Simulation summary

Q: What does HSE06 with independent particles, at long wavelengths give for tetragonal FeO4SmSr [No. 107]?
A: The long-wavelength birefringence in the independent-particle approximation with HSE06 bands is 0.000 and the HSE06 independent-particle refractive index in the long-wavelength limit is 2.04.